Within RPBE//r²SCAN+rVV10, the reaction O-InCl2* + H2O → O-InCl(OH)* + HCl (co-reactant's ligand exchange; following O-H* + InCl3 → O-InCl2* + HCl; the grafted In is bonded to one O and one OH of the surface) on rutile SnO2(110), hydroxylated with 4.7 terminal OH/nm² and 4.7 bridging OH/nm² (surface cell area 1.29 nm²) (remark: r2SCAN+rVV10 missed its lab check on barriers; sensitive to the slab's thickness) is found to have an activation barrier (from the adsorbed state) of 1.11 eV, a transition-state energy (relative to the separated reactants) of 0.69 eV and a reverse barrier (from the adsorbed products) of 0.08 eV. Within r²SCAN+rVV10, the reaction WF5* → WF4* + F* (further dissociation; following WF6 → WF5* + F*; the grafted W is bonded to two O of the surface) on clean (-111) facet of monoclinic HfO2 (surface cell area 1.31 nm²) (remark: not checked against measurements; the saddle may be that of another motion) is found to have an activation barrier of 0.36 eV, a reverse barrier of 1.06 eV and an overall barrier (largest rise from any state to a later one) of 0.36 eV. Within rev-vdW-DF2//r²SCAN+rVV10, the reaction SnCl4(g) → SnCl3* + Cl* (dissociative adsorption; SnCl3 goes to the Ge rest atom and Cl to the Ge adatom) at an adatom and the nearest rest atom (bare Ge and bare Ge) on clean Ge(111)-(2×2) with adatoms (surface cell area 1.66 nm²) (remark: r2SCAN+rVV10 missed its lab check on barriers) is found to have an activation barrier (from the adsorbed state) of 0.03 eV, a transition-state energy (relative to the separated reactants) of -1.07 eV and a reverse barrier of 0.75 eV. The etch step (*N)2(*NH)SiF + HF(g) → (*N)(*NH)SiF2 + *NH (HF breaking the Si-N back bond (to *N), with a neighbouring group of the surface as the proton's relay) on β-Si3N4(0001) (OH: 6.0 nm⁻², NH: 6.0 nm⁻²) (1.50 nm² supercell) was studied in HSE06-D3(BJ)//r²SCAN+rVV10 with a CCSD(T) cluster correction (remark: r2SCAN+rVV10 missed its lab check on barriers; a higher saddle may lie on the way; a lower path may exist; the surface is metastable, as it has a lower form), where its activation barrier (from the adsorbed state) equals 2.29 eV, its transition-state energy (relative to the separated reactants) equals 1.78 eV and its reverse barrier equals 1.51 eV. Within r²SCAN+rVV10, the etch step CH3F(g) → CH3 (on 1 O) + F (on 1 Al), with the surface's O-Al and O-Al formed, and O-Al parted (CH3F breaking its C-F bond) on bare surface of noncrystalline Al2O3 (1.11 nm² supercell) (remark: not checked against measurements; one patch of a glass that a learned potential made) is found to have an activation barrier (from the adsorbed state) of 1.19 eV, a transition-state energy (relative to the separated reactants) of 0.24 eV and a reverse barrier of 2.35 eV. The reaction PH2C(CH3)3(g) → PHC(CH3)3* + H* (dissociative adsorption; PHC(CH3)3 goes to the Ga atom and H to the As atom) at two bonded surface atoms (bare Ga and bare As) on bare A face of GaAs(111) reconstructed with 2×2 periodicity (surface cell area 1.66 nm²) was studied in rev-vdW-DF2//r²SCAN+rVV10 (remark: r2SCAN+rVV10 missed its lab check on barriers), where its activation barrier (from the adsorbed state) equals 1.35 eV, its transition-state energy (relative to the separated reactants) equals 0.59 eV and its reverse barrier equals 0.78 eV. The reaction O-Si(nPr)Cl2* + H2O + H2O → O-Si(nPr)Cl(OH)* + HCl + H2O (co-reactant's ligand exchange; following O-H* + Si(nPr)Cl3 → O-Si(nPr)Cl2* + HCl; the grafted Si is bonded to one O of the surface) on α-cristobalite SiO2(101) surface with a single-silanol density of 4.9 nm⁻² (surface cell area 1.63 nm²) was studied in ωB97M-V//r²SCAN+rVV10 with a CCSD(T) cluster correction (remark: r2SCAN+rVV10 missed its lab check on barriers; a higher saddle may lie on the way; a lower path may exist), where its activation barrier (largest rise from a minimum to a saddle) equals 1.05 eV, its transition-state energy (relative to the separated reactants) equals -0.05 eV and its reverse barrier (largest rise from a minimum to a saddle) equals 0.91 eV. The reaction B(CH3)3(g) → B(CH3)2* + CH3* (dissociative adsorption) at neighbouring atoms of two dimers in one row (bare Si and bare Si) on otherwise H-covered Si(001)-2×1 (2.36 nm² cell) was studied in rev-vdW-DF2//r²SCAN+rVV10 (remark: r2SCAN+rVV10 missed its lab check on barriers), where its activation barrier (from the adsorbed state) equals 0.26 eV, its transition-state energy (relative to the separated reactants) equals -0.46 eV, its reverse barrier equals 1.83 eV and its overall barrier (largest rise from any state to a later one) equals 0.26 eV.